Relaxed structures from a DFT study of the etch step (*N)2SiF2 + HF(g) → (*N)SiF3 + *NH (HF breaking the Si-N back bond; once the site has reacted with 1 HF) on amorphous Si3N4 with 4.3 NH2 and 4.3 NH per nm²

They can include metastable forms, forms that only their symmetry keeps from distorting, and reference structures, such as a clean host or a free molecule. Many lattices were held, and may come from another functional. Learned potentials proposed many of the starting structures, and made any amorphous part.

A slab (3 F, 28 H, 45 N and 31 Si atoms), relaxed in r2SCAN+rVV10 with the first 39 atoms held:
107
Lattice="10.7284 0 0 0.5929 10.8538 0 0 0 22.5" pbc="T T F"
H 2.188 4.547 6
H 5.754 2.33 6.18
H 10.494 4.261 6.169
H 3.997 7.335 6.398
H 6.981 8.052 6.418
H 3.483 2.948 6.589
H 6.258 10.457 6.727
H 5.228 4.859 6.786
Si 1.007 4.577 6.898
H 1.956 8.568 7.009
H 10.335 1.802 7.179
N 3.734 6.919 7.282
Si 5.192 1.868 7.478
N 3.711 2.662 7.536
N 8.811 6.255 7.483
H 2.967 10.382 7.474
N 5.474 0.144 7.553
H 8.732 0.884 7.606
H 11.187 8.916 7.608
N 0.959 6.191 7.706
Si 7.428 7.49 7.714
N 8.138 0.096 7.828
Si 4.791 5.75 7.882
Si 2.231 7.385 7.867
N 10.335 8.554 8.019
N 1.193 3.546 8.275
Si 10.277 6.88 8.401
N 3.258 10.443 8.433
Si 10.619 2.415 8.501
N 6.178 6.616 8.522
Si 6.697 0.455 8.707
N 6.376 2.136 8.839
Si 2.889 3.427 8.774
Si 9.291 9.658 8.783
Si 8.696 4.95 8.914
N 7.897 8.588 8.904
N 9.094 3.269 8.985
N 3.942 4.813 9.137
N 2.371 7.853 9.543
Si 2.249 0.787 9.632
N 0.535 1.15 9.578
Si 3.494 9.253 9.631
Si 7.467 3.051 9.832
N 9.809 5.969 9.785
N 7.271 4.751 9.863
N 3.06 2.26 9.997
N 4.999 8.641 10.013
Si 6.666 8.905 10.051
Si 6.445 6.207 10.211
N 9.659 10.44 10.305
N 7.112 10.529 10.35
Si 3.934 5.09 10.83
N 3.424 10.554 10.835
Si 10.488 0.294 10.886
Si 1.989 7.064 11.137
N 7.101 7.567 11.078
N 5.028 6.282 11.234
N 2.318 5.325 11.343
Si 10.058 5.779 11.441
N 7.7 2.568 11.473
Si 8.437 10.323 11.519
Si 3.708 2.44 11.577
N 4.684 3.783 11.561
Si 4.728 7.926 11.613
N 0.984 9.799 11.719
N 10.531 4.131 11.801
N 0.398 7.1 11.766
N 10.194 1.404 12.148
N 4.797 1.26 12.177
N 3.065 8.022 12.15
Si 4.524 10.654 12.178
Si 9.338 2.879 12.26
Si 1.437 4.178 12.421
N 8.973 8.872 12.424
H 5.122 3.992 12.458
N 8.735 6.007 12.498
Si 10.669 8.617 12.478
N 5.409 9.231 12.54
Si 6.47 1.805 12.55
N 2.32 2.655 12.628
Si 7.93 7.499 12.572
N 7.409 0.418 12.882
Si 2.205 9.415 12.874
H 10.128 0.918 13.037
H 8.696 5.373 13.29
H 5.484 9.085 13.544
N 3.254 10.713 13.463
H 7.923 10.734 13.734
Si 2.223 1.492 13.885
N 6.165 2.862 13.861
N 9.053 3.252 13.931
N 0.936 8.831 13.912
N 1.299 4.724 14.053
N 7.084 7.455 14.054
H 0.814 5.601 14.199
H 6.914 3.411 14.258
H 9.924 3.559 14.365
H 6.766 6.585 14.45
H 8.678 2.497 14.496
H 5.439 2.623 14.524
H 2.137 4.709 14.622
F 0.839 1.495 14.655
H 1.055 8.157 14.656
H 6.933 8.228 14.681
H 4.143 10.132 14.783
F 3.278 1.911 15.013
F 4.79 9.713 15.371

A slab (3 F, 28 H, 45 N and 31 Si atoms), relaxed in r2SCAN+rVV10 with the first 39 atoms held:
107
Lattice="10.7284 0 0 0.5929 10.8538 0 0 0 22.5" pbc="T T F"
H 2.188 4.547 6
H 5.754 2.33 6.18
H 10.494 4.261 6.169
H 3.997 7.335 6.398
H 6.981 8.052 6.418
H 3.483 2.948 6.589
H 6.258 10.457 6.727
H 5.228 4.859 6.786
Si 1.007 4.577 6.898
H 1.956 8.568 7.009
H 10.335 1.802 7.179
N 3.734 6.919 7.282
Si 5.192 1.868 7.478
N 3.711 2.662 7.536
N 8.811 6.255 7.483
H 2.967 10.382 7.474
N 5.474 0.144 7.553
H 8.732 0.884 7.606
H 11.187 8.916 7.608
N 0.959 6.191 7.706
Si 7.428 7.49 7.714
N 8.138 0.096 7.828
Si 4.791 5.75 7.882
Si 2.231 7.385 7.867
N 10.335 8.554 8.019
N 1.193 3.546 8.275
Si 10.277 6.88 8.401
N 3.258 10.443 8.433
Si 10.619 2.415 8.501
N 6.178 6.616 8.522
Si 6.697 0.455 8.707
N 6.376 2.136 8.839
Si 2.889 3.427 8.774
Si 9.291 9.658 8.783
Si 8.696 4.95 8.914
N 7.897 8.588 8.904
N 9.094 3.269 8.985
N 3.942 4.813 9.137
N 2.371 7.853 9.543
Si 2.248 0.789 9.638
N 0.533 1.147 9.575
Si 3.493 9.248 9.624
Si 7.466 3.052 9.829
N 9.807 5.973 9.785
N 7.272 4.753 9.862
N 3.061 2.259 9.998
N 4.997 8.626 9.982
Si 6.66 8.913 10.046
Si 6.444 6.203 10.209
N 9.647 10.444 10.296
N 7.104 10.534 10.352
Si 3.929 5.076 10.832
Si 10.459 0.314 10.878
N 3.43 10.547 10.852
Si 1.998 7.038 11.119
N 7.08 7.577 11.094
N 5.031 6.268 11.236
N 2.309 5.306 11.321
Si 10.083 5.77 11.439
N 7.691 2.582 11.469
Si 8.436 10.327 11.526
Si 3.653 2.435 11.612
N 4.651 3.772 11.588
Si 4.737 7.917 11.587
N 1 9.825 11.683
N 10.533 4.12 11.785
N 0.414 7.105 11.751
N 3.076 8.011 12.12
N 4.8 1.28 12.177
N 10.061 1.369 12.154
Si 4.581 10.663 12.15
Si 9.312 2.892 12.257
Si 1.441 4.126 12.42
N 9.016 8.878 12.409
Si 6.46 1.814 12.545
H 5.086 3.993 12.481
N 8.772 6.028 12.506
Si 7.975 7.515 12.546
Si 10.703 8.627 12.45
N 5.387 9.223 12.519
N 2.259 2.57 12.624
Si 2.227 9.418 12.794
N 7.276 0.344 12.871
H 10.551 1.146 13.012
H 8.668 5.355 13.262
H 5.924 9.064 13.37
N 3.298 10.73 13.461
H 7.719 0.156 13.758
N 6.225 2.847 13.875
N 9.045 3.342 13.912
N 0.986 8.843 13.874
N 1.314 4.765 14.02
N 7.097 7.634 14.038
H 0.932 5.7 14.092
Si 2.318 1.675 14.226
H 6.928 3.501 14.184
H 9.926 3.662 14.317
H 6.583 6.817 14.346
H 3.677 10.339 14.329
H 8.662 2.635 14.529
H 5.42 2.765 14.478
F 0.757 1.837 14.577
H 2.128 4.678 14.616
H 1.134 8.133 14.579
F 3.382 2.791 14.806
H 7.636 7.998 14.814
F 2.603 0.829 15.635

A slab (3 F, 28 H, 45 N and 31 Si atoms), relaxed in r2SCAN+rVV10 with the first 39 atoms held:
107
Lattice="10.7284 0 0 0.5929 10.8538 0 0 0 22.5" pbc="T T F"
H 2.188 4.547 6
H 5.754 2.33 6.18
H 10.494 4.261 6.169
H 3.997 7.335 6.398
H 6.981 8.052 6.418
H 3.483 2.948 6.589
H 6.258 10.457 6.727
H 5.228 4.859 6.786
Si 1.007 4.577 6.898
H 1.956 8.568 7.009
H 10.335 1.802 7.179
N 3.734 6.919 7.282
Si 5.192 1.868 7.478
N 3.711 2.662 7.536
N 8.811 6.255 7.483
H 2.967 10.382 7.474
N 5.474 0.144 7.553
H 8.732 0.884 7.606
H 11.187 8.916 7.608
N 0.959 6.191 7.706
Si 7.428 7.49 7.714
N 8.138 0.096 7.828
Si 4.791 5.75 7.882
Si 2.231 7.385 7.867
N 10.335 8.554 8.019
N 1.193 3.546 8.275
Si 10.277 6.88 8.401
N 3.258 10.443 8.433
Si 10.619 2.415 8.501
N 6.178 6.616 8.522
Si 6.697 0.455 8.707
N 6.376 2.136 8.839
Si 2.889 3.427 8.774
Si 9.291 9.658 8.783
Si 8.696 4.95 8.914
N 7.897 8.588 8.904
N 9.094 3.269 8.985
N 3.942 4.813 9.137
N 2.371 7.853 9.543
N 0.527 1.125 9.567
Si 3.499 9.262 9.631
Si 2.246 0.785 9.656
Si 7.47 3.045 9.832
N 9.803 5.968 9.78
N 7.277 4.747 9.872
N 4.993 8.615 9.976
N 3.008 2.288 10.057
Si 6.659 8.911 10.061
Si 6.453 6.204 10.205
N 9.668 10.424 10.318
N 7.12 10.534 10.342
Si 3.959 5.089 10.816
Si 10.509 0.259 10.901
N 3.421 10.544 10.855
Si 1.971 7.087 11.087
N 7.129 7.551 11.062
N 2.319 5.368 11.249
N 5.046 6.28 11.244
Si 10.026 5.792 11.434
N 7.71 2.545 11.471
N 4.719 3.774 11.533
Si 8.437 10.321 11.524
Si 3.684 2.46 11.65
Si 4.701 7.928 11.584
N 0.387 7.09 11.737
N 10.498 4.134 11.775
N 0.988 9.762 11.755
N 10.223 1.392 12.146
N 3.051 7.961 12.143
N 4.76 1.259 12.225
Si 9.337 2.838 12.246
Si 1.416 4.273 12.243
Si 4.48 10.645 12.258
H 5.153 4.017 12.422
N 8.967 8.867 12.447
N 5.451 9.227 12.447
N 8.749 6.024 12.536
Si 10.656 8.592 12.482
Si 6.443 1.789 12.553
Si 7.92 7.504 12.561
N 2.384 2.925 12.727
N 7.38 0.402 12.881
Si 2.196 9.321 12.922
H 10.511 1.041 13.052
H 8.648 5.336 13.275
H 5.738 9.034 13.405
N 3.267 10.499 13.484
H 7.927 10.733 13.743
N 6.196 2.847 13.868
N 9.064 3.212 13.926
N 1.443 4.891 13.936
N 0.904 8.731 13.934
H 2.01 5.728 14.046
N 7.013 7.565 14.04
H 6.866 3.532 14.18
H 6.453 6.754 14.28
H 2.724 0.009 14.422
H 8.496 2.529 14.418
Si 2.511 3.224 14.437
H 9.943 3.266 14.435
H 0.55 5.052 14.39
H 5.418 2.713 14.498
H 1.001 8.012 14.638
F 3.427 1.949 14.899
H 7.541 7.854 14.854
F 3.591 4.281 15.021
F 1.251 2.815 15.359

A slab (3 F, 28 H, 45 N and 31 Si atoms), relaxed in r2SCAN+rVV10 with the first 39 atoms held:
107
Lattice="10.7284 0 0 0.5929 10.8538 0 0 0 22.5" pbc="T T F"
H 2.188 4.547 6
H 5.754 2.33 6.18
H 10.494 4.261 6.169
H 3.997 7.335 6.398
H 6.981 8.052 6.418
H 3.483 2.948 6.589
H 6.258 10.457 6.727
H 5.228 4.859 6.786
Si 1.007 4.577 6.898
H 1.956 8.568 7.009
H 10.335 1.802 7.179
N 3.734 6.919 7.282
Si 5.192 1.868 7.478
N 3.711 2.662 7.536
N 8.811 6.255 7.483
H 2.967 10.382 7.474
N 5.474 0.144 7.553
H 8.732 0.884 7.606
H 11.187 8.916 7.608
N 0.959 6.191 7.706
Si 7.428 7.49 7.714
N 8.138 0.096 7.828
Si 4.791 5.75 7.882
Si 2.231 7.385 7.867
N 10.335 8.554 8.019
N 1.193 3.546 8.275
Si 10.277 6.88 8.401
N 3.258 10.443 8.433
Si 10.619 2.415 8.501
N 6.178 6.616 8.522
Si 6.697 0.455 8.707
N 6.376 2.136 8.839
Si 2.889 3.427 8.774
Si 9.291 9.658 8.783
Si 8.696 4.95 8.914
N 7.897 8.588 8.904
N 9.094 3.269 8.985
N 3.942 4.813 9.137
N 2.371 7.853 9.543
Si 2.252 0.784 9.638
N 0.535 1.154 9.586
Si 3.498 9.256 9.627
Si 7.466 3.051 9.835
N 9.818 5.959 9.789
N 7.272 4.753 9.867
N 3.063 2.262 9.999
N 4.994 8.625 9.991
Si 6.657 8.909 10.051
Si 6.44 6.208 10.208
N 9.656 10.441 10.307
N 7.111 10.53 10.343
Si 3.939 5.093 10.825
N 3.435 10.548 10.83
Si 10.487 0.293 10.892
Si 1.989 7.079 11.124
N 7.097 7.566 11.078
N 5.025 6.289 11.231
N 2.316 5.336 11.313
N 7.697 2.573 11.478
Si 10.073 5.777 11.451
Si 8.43 10.319 11.518
Si 3.708 2.44 11.58
N 4.682 3.79 11.58
Si 4.706 7.933 11.603
N 0.98 9.792 11.715
N 10.552 4.128 11.841
N 0.407 7.097 11.771
N 3.051 8.029 12.146
N 4.784 1.258 12.185
N 10.193 1.401 12.163
Si 4.499 10.655 12.212
Si 9.333 2.874 12.265
Si 1.48 4.19 12.383
N 8.977 8.865 12.429
H 4.979 4.071 12.514
N 8.77 6.026 12.522
Si 10.67 8.615 12.475
N 5.393 9.236 12.513
Si 6.455 1.807 12.558
N 2.317 2.664 12.628
Si 7.931 7.496 12.557
N 7.387 0.407 12.871
Si 2.198 9.43 12.885
H 10.1 0.907 13.045
H 8.642 5.331 13.253
H 5.759 9.055 13.447
N 3.209 10.736 13.438
H 7.95 10.753 13.743
Si 2.246 1.489 13.886
N 6.197 2.775 13.939
N 8.994 3.282 13.912
N 0.923 8.839 13.916
N 1.663 4.947 13.976
H 1.206 5.854 14.039
N 6.994 7.553 14.014
H 6.683 3.644 14.098
H 3.218 5.191 14.156
F 4.205 5.295 14.236
H 6.306 6.819 14.162
H 8.375 2.679 14.443
H 5.294 2.762 14.395
H 9.838 3.436 14.45
F 0.869 1.619 14.679
H 1.038 8.192 14.684
H 1.382 4.389 14.777
H 7.525 7.681 14.867
F 3.313 1.925 14.996

A slab (3 F, 28 H, 45 N and 31 Si atoms), relaxed in r2SCAN+rVV10 with the first 39 atoms held:
107
Lattice="10.7284 0 0 0.5929 10.8538 0 0 0 22.5" pbc="T T F"
H 2.188 4.547 6
H 5.754 2.33 6.18
H 10.494 4.261 6.169
H 3.997 7.335 6.398
H 6.981 8.052 6.418
H 3.483 2.948 6.589
H 6.258 10.457 6.727
H 5.228 4.859 6.786
Si 1.007 4.577 6.898
H 1.956 8.568 7.009
H 10.335 1.802 7.179
N 3.734 6.919 7.282
Si 5.192 1.868 7.478
N 3.711 2.662 7.536
N 8.811 6.255 7.483
H 2.967 10.382 7.474
N 5.474 0.144 7.553
H 8.732 0.884 7.606
H 11.187 8.916 7.608
N 0.959 6.191 7.706
Si 7.428 7.49 7.714
N 8.138 0.096 7.828
Si 4.791 5.75 7.882
Si 2.231 7.385 7.867
N 10.335 8.554 8.019
N 1.193 3.546 8.275
Si 10.277 6.88 8.401
N 3.258 10.443 8.433
Si 10.619 2.415 8.501
N 6.178 6.616 8.522
Si 6.697 0.455 8.707
N 6.376 2.136 8.839
Si 2.889 3.427 8.774
Si 9.291 9.658 8.783
Si 8.696 4.95 8.914
N 7.897 8.588 8.904
N 9.094 3.269 8.985
N 3.942 4.813 9.137
N 2.371 7.853 9.543
Si 2.25 0.787 9.632
N 0.536 1.151 9.578
Si 3.493 9.253 9.634
Si 7.466 3.051 9.832
N 9.806 5.971 9.786
N 7.272 4.752 9.866
N 3.062 2.259 9.996
N 4.998 8.646 10.022
Si 6.665 8.905 10.048
Si 6.44 6.206 10.211
N 9.659 10.446 10.301
N 7.112 10.528 10.348
Si 3.932 5.087 10.829
N 3.423 10.555 10.837
Si 10.489 0.296 10.885
Si 1.992 7.062 11.136
N 7.089 7.57 11.081
N 5.022 6.28 11.228
N 2.317 5.322 11.342
Si 10.06 5.783 11.445
N 7.698 2.567 11.473
Si 8.439 10.323 11.515
Si 3.708 2.437 11.577
N 4.683 3.781 11.561
Si 4.734 7.922 11.621
N 0.984 9.799 11.716
N 10.527 4.131 11.796
N 0.401 7.102 11.761
N 10.194 1.404 12.149
N 3.067 8.022 12.15
N 4.796 1.256 12.175
Si 4.524 10.65 12.18
Si 9.337 2.878 12.255
Si 1.434 4.176 12.418
N 8.973 8.868 12.408
H 5.117 3.995 12.459
N 8.756 6.027 12.522
Si 10.668 8.616 12.472
Si 6.469 1.801 12.551
N 2.319 2.654 12.625
Si 7.919 7.502 12.572
N 5.407 9.225 12.563
N 7.411 0.415 12.879
Si 2.202 9.413 12.872
H 10.119 0.916 13.035
H 8.637 5.324 13.245
N 3.251 10.712 13.463
H 5.402 9.084 13.571
H 7.915 10.727 13.728
Si 2.218 1.491 13.882
N 6.16 2.848 13.866
N 9.043 3.266 13.922
N 0.932 8.83 13.909
N 1.288 4.72 14.049
N 7.017 7.417 14.031
H 0.783 5.587 14.193
H 6.888 3.426 14.257
H 9.915 3.564 14.361
H 8.648 2.524 14.49
H 5.419 2.623 14.516
F 0.831 1.493 14.648
H 2.125 4.724 14.619
H 7.167 6.605 14.611
H 1.052 8.152 14.649
H 6.811 8.216 14.611
H 4.118 10.137 14.79
F 3.269 1.912 15.012
F 4.758 9.708 15.381

A slab (3 F, 28 H, 45 N and 31 Si atoms), relaxed in r2SCAN+rVV10 with the first 39 atoms held:
107
Lattice="10.7284 0 0 0.5929 10.8538 0 0 0 22.5" pbc="T T F"
H 2.188 4.547 6
H 5.754 2.33 6.18
H 10.494 4.261 6.169
H 3.997 7.335 6.398
H 6.981 8.052 6.418
H 3.483 2.948 6.589
H 6.258 10.457 6.727
H 5.228 4.859 6.786
Si 1.007 4.577 6.898
H 1.956 8.568 7.009
H 10.335 1.802 7.179
N 3.734 6.919 7.282
Si 5.192 1.868 7.478
N 3.711 2.662 7.536
N 8.811 6.255 7.483
H 2.967 10.382 7.474
N 5.474 0.144 7.553
H 8.732 0.884 7.606
H 11.187 8.916 7.608
N 0.959 6.191 7.706
Si 7.428 7.49 7.714
N 8.138 0.096 7.828
Si 4.791 5.75 7.882
Si 2.231 7.385 7.867
N 10.335 8.554 8.019
N 1.193 3.546 8.275
Si 10.277 6.88 8.401
N 3.258 10.443 8.433
Si 10.619 2.415 8.501
N 6.178 6.616 8.522
Si 6.697 0.455 8.707
N 6.376 2.136 8.839
Si 2.889 3.427 8.774
Si 9.291 9.658 8.783
Si 8.696 4.95 8.914
N 7.897 8.588 8.904
N 9.094 3.269 8.985
N 3.942 4.813 9.137
N 2.371 7.853 9.543
Si 2.257 0.785 9.637
N 0.539 1.15 9.578
Si 3.499 9.254 9.626
Si 7.469 3.049 9.831
N 9.808 5.967 9.783
N 7.273 4.751 9.87
N 3.059 2.265 10.006
N 4.998 8.623 9.989
Si 6.66 8.909 10.052
Si 6.441 6.206 10.21
N 9.663 10.441 10.302
N 7.115 10.531 10.346
Si 3.937 5.089 10.831
N 3.447 10.551 10.828
Si 10.496 0.29 10.883
Si 1.995 7.065 11.131
N 7.097 7.566 11.082
N 5.029 6.284 11.243
N 2.325 5.327 11.346
Si 10.074 5.772 11.436
N 7.71 2.558 11.468
Si 8.442 10.322 11.513
Si 3.71 2.444 11.589
N 4.693 3.783 11.559
Si 4.714 7.935 11.599
N 0.404 7.098 11.749
N 0.989 9.793 11.712
N 10.54 4.122 11.787
N 3.062 8.026 12.147
N 4.794 1.264 12.201
N 10.207 1.398 12.151
Si 4.507 10.66 12.212
Si 9.35 2.873 12.25
Si 1.44 4.193 12.433
N 8.989 8.869 12.42
Si 6.474 1.801 12.547
H 5.124 3.999 12.457
N 8.776 6.026 12.519
Si 10.682 8.61 12.463
N 5.399 9.239 12.513
Si 7.948 7.502 12.551
N 2.336 2.681 12.658
N 7.409 0.408 12.878
Si 2.205 9.423 12.882
H 10.109 0.904 13.032
H 8.643 5.336 13.253
H 5.767 9.053 13.445
N 3.215 10.736 13.433
H 7.928 10.722 13.729
Si 2.191 1.475 13.873
N 6.205 2.866 13.853
N 9.061 3.267 13.916
N 0.933 8.819 13.908
N 1.258 4.769 14.047
N 7.044 7.586 14.031
H 6.93 3.474 14.206
H 0.665 5.583 14.159
H 6.445 6.797 14.251
H 9.934 3.562 14.355
H 8.655 2.536 14.489
H 5.46 2.701 14.511
H 2.1 4.892 14.602
H 1.07 8.117 14.623
F 0.82 1.517 14.665
H 7.599 7.806 14.85
F 3.241 1.896 15.05
H 3.572 3.442 15.508
F 3.848 4.334 15.621

A slab (3 F, 28 H, 45 N and 31 Si atoms), relaxed in r2SCAN+rVV10 with the first 39 atoms held:
107
Lattice="10.7284 0 0 0.5929 10.8538 0 0 0 22.5" pbc="T T F"
H 2.188 4.547 6
H 5.754 2.33 6.18
H 10.494 4.261 6.169
H 3.997 7.335 6.398
H 6.981 8.052 6.418
H 3.483 2.948 6.589
H 6.258 10.457 6.727
H 5.228 4.859 6.786
Si 1.007 4.577 6.898
H 1.956 8.568 7.009
H 10.335 1.802 7.179
N 3.734 6.919 7.282
Si 5.192 1.868 7.478
N 3.711 2.662 7.536
N 8.811 6.255 7.483
H 2.967 10.382 7.474
N 5.474 0.144 7.553
H 8.732 0.884 7.606
H 11.187 8.916 7.608
N 0.959 6.191 7.706
Si 7.428 7.49 7.714
N 8.138 0.096 7.828
Si 4.791 5.75 7.882
Si 2.231 7.385 7.867
N 10.335 8.554 8.019
N 1.193 3.546 8.275
Si 10.277 6.88 8.401
N 3.258 10.443 8.433
Si 10.619 2.415 8.501
N 6.178 6.616 8.522
Si 6.697 0.455 8.707
N 6.376 2.136 8.839
Si 2.889 3.427 8.774
Si 9.291 9.658 8.783
Si 8.696 4.95 8.914
N 7.897 8.588 8.904
N 9.094 3.269 8.985
N 3.942 4.813 9.137
N 2.371 7.853 9.543
Si 2.25 0.787 9.632
N 0.536 1.151 9.578
Si 3.494 9.253 9.633
Si 7.467 3.051 9.832
N 9.807 5.971 9.786
N 7.272 4.752 9.865
N 3.062 2.26 9.996
N 4.998 8.644 10.021
Si 6.665 8.904 10.049
Si 6.441 6.206 10.211
N 9.659 10.445 10.302
N 7.111 10.528 10.349
Si 3.933 5.088 10.829
N 3.425 10.555 10.836
Si 10.489 0.295 10.885
Si 1.991 7.063 11.136
N 7.093 7.569 11.079
N 5.024 6.281 11.231
N 2.318 5.323 11.343
Si 10.06 5.781 11.444
N 7.699 2.567 11.472
Si 8.438 10.323 11.515
Si 3.708 2.438 11.577
N 4.684 3.781 11.562
Si 4.733 7.923 11.62
N 0.984 9.798 11.716
N 10.529 4.13 11.797
N 0.4 7.101 11.764
N 10.195 1.404 12.149
N 4.797 1.257 12.176
N 3.066 8.022 12.15
Si 4.525 10.651 12.18
Si 9.337 2.878 12.256
Si 1.435 4.176 12.419
N 8.972 8.869 12.413
H 5.118 3.995 12.459
N 8.749 6.018 12.514
Si 10.667 8.617 12.473
Si 6.47 1.802 12.55
N 2.319 2.654 12.626
Si 7.924 7.5 12.571
N 5.409 9.227 12.557
N 7.412 0.416 12.879
Si 2.202 9.413 12.873
H 10.121 0.916 13.035
H 8.659 5.336 13.261
N 3.251 10.712 13.462
H 5.43 9.08 13.564
H 7.918 10.728 13.729
Si 2.218 1.491 13.882
N 6.162 2.849 13.865
N 9.047 3.262 13.924
N 0.931 8.833 13.91
N 7.033 7.432 14.035
N 1.291 4.72 14.051
H 0.794 5.591 14.195
H 6.895 3.421 14.259
H 9.92 3.56 14.361
H 8.657 2.516 14.491
H 5.423 2.623 14.517
F 0.832 1.491 14.648
H 2.129 4.717 14.62
H 7.073 6.58 14.574
H 6.886 8.223 14.643
H 1.05 8.157 14.653
H 4.123 10.136 14.789
F 3.27 1.91 15.012
F 4.763 9.713 15.381
